Calculated properties

marcasite-type NiSe$_2$, (010) slab, spin polarisation off by DFT (PBEsol) → E$_{vac}$ − E$_F$ 5.0 eV